Calculated properties

Rh(acac)(cod) adsorbed on Rh(211) precovered with 7.9 NH per nm² (1.78 nm² cell, acac: acetylacetonate, cod: 1,5-cyclooctadiene) was studied in RPBE//rev-vdW-DF2 (remark: the same calculation in rev-vdW-DF2 missed its lab check on clean surfaces; it binds differently on the clean surface), where its change in adsorption energy from the clean surface (positive if weaker) equals 0.62 eV.
Within RPBE//rev-vdW-DF2, SiH$_{3}$SiHSiH$_{3}$* on TaSi$_{2}$(10-12) (Si-terminated) with 15.7 F per nm² pre-adsorbed (1.53 nm² surface supercell) (remark: the same calculation in rev-vdW-DF2 missed its lab check on clean surfaces; the surface itself rearranges; the layer rearranges into a lower form than its reference; an adsorbate has partly split; an adsorbed state may be short-lived; the search may have missed a lower arrangement of the layer; may include a further rebuilding of the surface) is found to have a change in adsorption energy from the clean surface (positive if weaker) of 1.07 eV.
Within r2SCAN+rVV10//rev-vdW-DF2, (CH$_{3}$)$_{3}$CNH$_{2}$ adsorbate on Ru(0001) predosed with 0.6 p-cymene per square nanometre (1.59 nm² cell, cymene: p-cymene) (remark: the same calculation in rev-vdW-DF2 missed its lab check on clean surfaces; the clean surface's cell may differ in width) is found to have a change in adsorption energy from the clean surface (positive if weaker) of 0.20 eV.
N$_{2}$H$_{4}$(ads) on Ir(211) with an initial acetylacetonate coverage of 1.6 per nm² (1.82 nm² cell, acac: acetylacetonate) was studied in RPBE//rev-vdW-DF2 (remark: the same calculation in rev-vdW-DF2 missed its lab check on clean surfaces; the layer rearranges into a higher form than its reference, and a lower one may exist; the layer has a lower arrangement that the search missed; the search may have missed a lower arrangement of the layer; the clean surface's cell may differ in width), where its change in adsorption energy from the clean surface (positive if weaker) equals -0.25 eV.
Within RPBE//rev-vdW-DF2, CH$_{2}$CH$_{2}$OH/Mo(110) with 1.7 preadsorbed C6H5C2H5 per nm² (1.75 nm² cell, PhEt: ethylbenzene) (remark: the same calculation in rev-vdW-DF2 missed its lab check on clean surfaces; the search may have missed a lower arrangement of the layer; the clean surface was searched harder than the layer; the clean surface's cell may differ in width) is found to have a change in adsorption energy from the clean surface (positive if weaker) of 0.39 eV.
Within r2SCAN+rVV10//rev-vdW-DF2, Cu(P(CH3)3)Cp adsorbed on Al-terminated θ-CuAl2(001) precovered with 6.6 CH3 per nm² (1.83 nm² cell) (remark: the same calculation in rev-vdW-DF2 missed its lab check on clean surfaces; it binds differently on the clean surface) is found to have a change in adsorption energy from the clean surface (positive if weaker) of 1.31 eV.
Within RPBE//rev-vdW-DF2, AlH(CH3) adsorbed on Al/Sc-terminated Al3Sc(111) precovered with 2.5 (MeCp) per nm² (2.03 nm² surface supercell) (remark: the same calculation in rev-vdW-DF2 missed its lab check on clean surfaces; the surface itself rearranges; an adsorbed state may be short-lived; may include a further rebuilding of the surface; the clean surface's cell may differ in width) is found to have a change in adsorption energy from the clean surface (positive if weaker) of 0.56 eV.
Within optB88-vdW//rev-vdW-DF2, SiHI2 adsorbed on Ni-terminated δ-Ni2Si(100) (axes b < a < c) precovered with 15.3 Si per nm² (1.05 nm² cell) (remark: the same calculation in rev-vdW-DF2 missed its lab check on clean surfaces; an adsorbed state may be short-lived) is found to have a change in adsorption energy from the clean surface (positive if weaker) of 1.25 eV.